Computed values

We ran DFT-r2SCAN on Al₂B₂O₁₁P₂ [C2] and found that its electronic permittivity by r2SCAN is 1.92.

When Ba2LuPaO6 [Fm-3m] is calculated with DFT-r2SCAN, the electronic permittivity by r2SCAN is 4.13.

When Al₄BaTe₇ [Pmn2₁] is calculated with DFT-r2SCAN, the electronic permittivity by r2SCAN is 6.91.

When RbTl3InF7 [P1] is calculated with DFT-r2SCAN, the electronic permittivity by r2SCAN is 2.77.